First-principles data

WMoCr (I4mm) by r2SCAN => interband ε2 (0.5 eV) 143, interband ε2 (0.75 eV) 88, interband ε2 (1 eV) 47, interband ε2 (1.25 eV) 34, interband ε2 (1.5 eV) 30, interband ε2 (2 eV) 31
CaPt₂GaAl (I-4m2) by r2SCAN => interband ε2 (0.5 eV) 63, interband ε2 (0.75 eV) 39, interband ε2 (1 eV) 33, interband ε2 (1.25 eV) 30, interband ε2 (1.5 eV) 23, interband ε2 (2 eV) 12
Y₃Mg₃PdGe₂ (P-62m) by r2SCAN => interband ε2 (0.5 eV) 21, interband ε2 (0.75 eV) 26, interband ε2 (1 eV) 30, interband ε2 (1.25 eV) 19, interband ε2 (1.5 eV) 19, interband ε2 (2 eV) 19
Ir3GaAl2 (P4/mmm) by r2SCAN => interband ε2 (0.5 eV) 20, interband ε2 (0.75 eV) 29, interband ε2 (1 eV) 28, interband ε2 (1.25 eV) 23, interband ε2 (1.5 eV) 20, interband ε2 (2 eV) 15
Mg2Pd2Au (C2/m) by r2SCAN => interband ε2 (0.5 eV) 49, interband ε2 (0.75 eV) 37, interband ε2 (1 eV) 24, interband ε2 (1.25 eV) 14, interband ε2 (1.5 eV) 11, interband ε2 (2 eV) 8.5
Mg3Ga2Al (Ibam) by r2SCAN => interband ε2 (3 eV) 14, interband ε2 (5 eV) 2.7
Pt₅AlGe (P4/mmm) by r2SCAN => interband ε2 (3 eV) 15, interband ε2 (5 eV) 6.5
HfZrFeCu (F-43m) by r2SCAN => interband ε2 (0.5 eV) 70, interband ε2 (0.75 eV) 35, interband ε2 (1 eV) 31, interband ε2 (1.25 eV) 25, interband ε2 (1.5 eV) 21, interband ε2 (2 eV) 16
InGaBi (P2₁/m) by r2SCAN+rVV10 => interband ε2 (3 eV) 11, interband ε2 (5 eV) 3.2
Hf₂Pd₃Au₃ (R32) by r2SCAN => interband ε2 (0.5 eV) 18, interband ε2 (0.75 eV) 4.8, interband ε2 (1 eV) 3.0, interband ε2 (1.25 eV) 5.9, interband ε2 (1.5 eV) 11, interband ε2 (2 eV) 29
(O₂)Zn₂F₅ (Cmmm) by r2SCAN => interband ε2 (0.5 eV) 3.4, interband ε2 (0.75 eV) 3.6, interband ε2 (1 eV) 1.4, interband ε2 (1.25 eV) 1.8, interband ε2 (1.5 eV) 3.2, interband ε2 (2 eV) 1.1
Sr₂Ni₅Ga₄ (Fmmm) by r2SCAN => interband ε2 (3 eV) 9.4, interband ε2 (5 eV) 6.1
Sc₂Rh₃Al (P4/mmm) by r2SCAN => interband ε2 (0.5 eV) 109, interband ε2 (0.75 eV) 57, interband ε2 (1 eV) 39, interband ε2 (1.25 eV) 24, interband ε2 (1.5 eV) 20, interband ε2 (2 eV) 14
Zr4Sb3 (I-43d) by r2SCAN => interband ε2 (0.5 eV) 61, interband ε2 (0.75 eV) 47, interband ε2 (1 eV) 31, interband ε2 (1.25 eV) 26, interband ε2 (1.5 eV) 20, interband ε2 (2 eV) 14
YZr₂Zn (Immm) by r2SCAN => interband ε2 (3 eV) 15, interband ε2 (5 eV) 7.0
Ti2AuAl3 (R-3m) by r2SCAN => interband ε2 (3 eV) 11, interband ε2 (5 eV) 17